Simulation summary

According to RPBE//r2SCAN+rVV10, the reaction Mo(NtBu)2(NMe2)2 → C12H29MoN4* + H* (by C-H scission; Mo(NtBu)2(NMe2)2 = bis(tert-butylimido)bis(dimethylamido)molybdenum) on clean Mo(110) surface (1.54 nm² cell) (remark: not checked against measurements) has a reaction energy to the adsorbed products relative to the separated reactants (annealed surface) of -1.19 eV.
According to r2SCAN+rVV10, the etch step *Ru + *Br → RuBr(g) (the Ru is an adatom, and takes Br from the terrace) on (0001) surface of ruthenium carrying 1.0 Br per nm² on the terrace (1.01 nm² cell) (remark: not checked against measurements; the open-shell product is less sure) has a ΔE_rxn including desorption of the products of 5.77 eV and a product desorption energy from the most stable adsorption geometry found of 5.51 eV.
According to r2SCAN+rVV10, the reaction O-H* + (O)2GaMe* → (O)3Ga* + CH4 (later ligand exchange; following O-H* + GaMe3 → O-GaMe2* + CH4 and then O-H* + O-GaMe2* → (O)2GaMe* + CH4; the grafted Ga is bonded to two O of the surface) on OH-covered a-SiO2 with 4.1 OH nm⁻² (1.45 nm² cell) (remark: not checked against measurements; may be largely strain; one patch of a glass that a learned potential made) has an overall reaction energy, products separated of 1.45 eV, an energy of reaction to the adsorbed products (desorption not included) of 1.16 eV and an energy of desorption of the gaseous product of 0.28 eV.